Calculated properties

## polar orthorhombic (Pca21) ZrO2, (101) film at -1% biaxial strain
r2SCAN+rVV10 results
mean Z* of Zr: 5.38 e
mean Z* of O: -2.69 e

## polar orthorhombic (space group No. 29) HfO2 with Zr on 25% of cation sites, the dopants arranged to fill adjacent cation planes normal to c in turn, fully relaxed Hf24Zr8O64 supercell
r2SCAN+rVV10 results
mean Z* of Zr: 5.31 e
mean Z* of Hf: 5.23 e
mean Z* of O: -2.62 e